Simulation summary

| formula | symmetry | system | theory | remark | result |
|---|---|---|---|---|---|
| InZrLu2 | P4/mmm, no. 123 | - | HISS | - | calculated electronic band gap 0.00 eV |
| ordered In0.75Ga0.25P0.75As0.25 | Pm, no. 6 | under biaxial strain of -2.25% in the (001) plane | HSE06 | - | calculated electronic band gap 1.23 eV |
| MgZnCd2STe3 | Pm | - | PBEsol | - | longitudinal sound velocity vl (polycrystalline) 3.599 km s⁻¹; aggregate shear-wave velocity VS 1.772 km s⁻¹; ΘD (elastic) 191.3 K |
| ordered KGa0.5In0.5O2 | P2/m, no. 10 | - | r2SCAN | without LO-TO splitting | highest phonon wavenumber at q = 0 (without LO–TO splitting) 544 cm⁻¹ |
| LiSi2P3 | Imm2 | - | HSE06 | - | calculated electronic band gap 0.76 eV |
| ZnAuZr2 | I4/mmm, no. 139 | - | r2SCAN | - | electronic density of states near the Fermi level (within about 0.2 eV) 0.940 states/eV per atom; mean Fermi speed 4.658 10⁵ m/s; ωp ∥ c 5.067 eV; (ρλ)_avg over directions 7.681 10⁻¹⁶ Ω m²; in-plane ρ0 × λ (⊥ c) 6.572 10⁻¹⁶ Ω m²; ρ0 × λ (∥ c) 11.60 10⁻¹⁶ Ω m² |
| YLi2O6I | R-3, no. 148 | under 16 GPa | r2SCAN | - | lowest optical-branch frequency at the BZ center (negative for an imaginary mode) 173.4 cm⁻¹; one-third of the trace of the high-frequency dielectric tensor 3.428; n∞ (orientational average) 1.851; birefringence (ne − no) 0.024 |
| WMo2Cr | P4mm | - | r2SCAN | - | calculated electronic band gap 0.00 eV |
| MgInAlSe4 | I-4 | +1.5% biaxial strain in the (110) plane | WC | - | calculated electronic band gap 1.68 eV |
| ScYSbAsO8 | I-4m2, no. 119 | - | LDA | - | average volume per atom 12.6 Å^3/atom |
| Cu2ScBaSi2 | P-3m1, no. 164 | - | PBEsol | - | in-plane ρ0 × λ (⊥ c) 18.97 10⁻¹⁶ Ω m²; ρ0 × λ (∥ c) 31.58 10⁻¹⁶ Ω m²; ν_VRH 0.235; longitudinal sound velocity vl (polycrystalline) 5.280 km s⁻¹; aggregate shear-wave velocity VS 3.106 km s⁻¹; ΘD (elastic) 381.1 K |
| NbZrN2 | P4/mmm, no. 123 | [110]–[001] shear strain: +2.25% | LDA | - | electronic density of states near the Fermi level (within about 0.2 eV) 0.438 states/eV per atom; mean Fermi speed 8.415 10⁵ m/s; strain energy per atom 1.710 meV atom⁻¹; shear stress component 2.404 GPa |
| α-GeTe | R3m | +1% uniaxial strain along [11-20] | MS0 | - | strain energy per atom 0.720 meV atom⁻¹; uniaxial stress (tension positive) 0.864 GPa |
| Al4NAs2Bi | I-4, no. 82 | - | LDA | - | calculated electronic band gap 0.00 eV |
| Sr2AsBr | R-3m, no. 166 | - | vdW-DF-cx | - | average volume per atom 32.2 Å^3/atom |
| Sr5S4Se | C2/m | - | r2SCAN | doubtful | electron band mass 0.41 m_0 |
| ordered ZnSn0.5Si0.5As2 | I-42m, no. 121 | under biaxial strain of +1.6% in the (001) plane | PBEsol | - | lowest optical-branch frequency at the BZ center (negative for an imaginary mode) 64.64 cm⁻¹ |
| SrRuSi3 | I4mm | - | HSE06 | doubtful: it includes the strain energy of another functional's geometry | E_form -0.45 eV atom⁻¹ |
| ZrSiO4 | I41/amd | +3% biaxial strain in the (110) plane | r2SCAN | - | calculated Eg (direct) 5.288 eV |
| Ba2LuO3F | P4/nmm | - | PBEsol | - | E_form -3.28 eV atom⁻¹ |
| Cu2SrO2 | I41/amd, no. 141 | +2% [001] uniaxial strain | optB86b-vdW | - | strain energy per atom 2.411 meV atom⁻¹; uniaxial stress (tension positive) 2.640 GPa |
| Al4CO4 | Cmc21 | +2.25% uniaxial strain along [001] | PBEsol | - | lowest optical-branch frequency at the BZ center (negative for an imaginary mode) 151.4 cm⁻¹ |
| BiSrBaBr | R-3m, no. 166 | - | r2SCAN | - | mass density 5.023 g/cm³; average nearest-neighbour interatomic distance 3.326 Å; unit-cell edge length a 5.491 Å; cell length c 39.03 Å; mean interatomic distance between strontium and its 4 nearest neighbouring atoms 3.365 Å |
| SnGe2C | R3m, no. 160 | under biaxial strain of -2% in the (0001) plane | r2SCAN | - | average volume per atom 18.7 Å^3/atom |